Computed values

Q: What does hybrid DFT (HSE06) give for a neutral vacancy on the arsenic sublattice in Al2PAs (space group C2/m, No. 12) (32-atom cell, from the pure elements) (remark: doubtful: it includes the strain energy of another functional's geometry)?
A: The defect formation enthalpy ΔHf is 1.55 eV.